{"compound": "trigonal In6PAs4Sb", "space_group": "P3m1", "system": "neutral indium vacancy (site 2 of 6), 36-atom cell, μi = μi(pure element)", "method": "MACE-MPA-0 (machine-learned potential)", "formation energy [eV]": 2.87}
{"compound": "orthorhombic Ir3Ni5", "space_group": "Cmmm", "system": "neutral iridium vacancy (next to 2 Ir and 10 Ni), supercell of 32 atoms", "method": "r²SCAN+rVV10", "density of states within about 0.4 eV of the Fermi level [states/eV per atom]": 1.455}
{"compound": "Ta2Sn", "space_group": "I4/mmm", "method": "r²SCAN+SOC", "density of states within about 0.4 eV of the Fermi level [states/eV per atom]": 0.418}
{"compound": "ScOsGe", "space_group": "P-62m", "system": "(10-10) surface, 18.0 Å film", "method": "HSE06", "density of states within about 0.2 eV of the Fermi level [states/eV per atom]": 0.194}
{"compound": "CaPd2InGa", "system": "(100) film, about 9 Å thick (on the ordered crystal's own axes), with Al for the outermost Ga", "method": "rev-vdW-DF2", "density of states within about 0.2 eV of the Fermi level [states/eV per atom]": 0.506}
{"compound": "monoclinic InGaN2", "space_group": "Cm", "system": "zinc at the indium position (site 2 of 4), 1 out of 8", "method": "r2SCAN", "lattice constant a [Å]": 22.39, "lattice constant b [Å]": 3.318, "lattice constant c [Å]": 5.855, "mean distance from the doped site to its 4 nearest neighbours [Å]": 2.052, "change in volume per atom [%]": -1.600}
{"compound": "Fr2SnI4", "system": "(100) thin film, approximately 9 Å thick, indexed in the unit cell of the ordered structure", "method": "HISS", "computed smallest direct gap [eV]": 1.827}
{"compound": "PtPd6Au2", "space_group": "C2/m", "system": "(100) surface, 12.5 Å film", "method": "LDA", "work function [eV]": 5.24}
{"compound": "hexagonal Zr3Ti2Pt3", "space_group": "P6_3/mcm", "system": "neutral platinum vacancy, 32-atom cell, μi = μi(pure element)", "method": "PET-MAD-S 1.6 (machine-learned potential)", "formation energy [eV]": 4.04}
{"compound": "hexagonal Mg3Ir2CuIn3", "space_group": "P-62m", "system": "lithium at the magnesium position, 1 out of 9", "method": "PBEsol", "density of states within about 0.4 eV of the Fermi level [states/eV per atom]": 0.396}
{"compound": "V6PtNi", "space_group": "Pm-3", "method": "LDA", "density of states within about 0.4 eV of the Fermi level [states/eV per atom]": 1.301}
{"compound": "Rb2In2As2O", "space_group": "C2/m", "system": "N substituting for O, 1 in 4", "method": "LDA", "net spin moment of the cell [μB]": 0.997, "largest spin moment on one atom [μB]": 0.499}